Calculated properties

[GGA-PBEsol] K3In2Br5 (I4/mmm), +1.12% shear strain between [110] and [001]: frequency of the lowest Γ-point optical mode (negative values denote imaginary frequencies) = 14.71 cm-1
[LDA] monoclinic In3Se2S2 (No. 12) (remark: doubtful: it includes the strain energy of another functional's geometry): ΔEf = -0.56 eV per atom
[MACE-MPA-0 (machine-learned potential)] monoclinic Ge5Si3 (No. 6), +1.2% biaxial strain parallel to (001) (remark: without LO-TO splitting): ω_max(Γ) = 325 cm-1
[PET-OMat-S (machine-learned potential)] rhombohedral Ba2CoSi (No. 160): ΔEf = -0.16 eV per atom